Calculated properties

compound & symmetry & case & method & remark & result \\
\hline
Ni$_3$CoTaZr & Cm, #8 & Cm atomic arrangement with 42% mixed pairs & r2SCAN & - & theoretical density 10.70 g/cc; average nearest-neighbor distance 2.507 Å; cell length a 8.334 Å; b-axis length 4.802 Å; unit-cell edge length c 8.336 Å; lattice angle β of the conventional cell 109.3 degrees \\
high-temperature tetragonal NiLa$_2$O$_4$ & - & under uniaxial strain of +1.5% in the [001] direction & LDA+U & not the ground state & net spin moment 0.3 μB per atom \\
Hf2Co3Si & P63/mmc & - & PBEsol & - & lowest ω$_{opt}$(Γ) (< 0 if imaginary) 64.37 cm⁻¹ \\
PtSn$_2$ZrSe$_8$ & P2/m, #10 & under an applied pressure of 4 GPa & HSE06+D3 & - & maximum first-shell Se–neighbour separation r$_{max}$ 2.680 Å; dilatation ΔV/V -11.31 % \\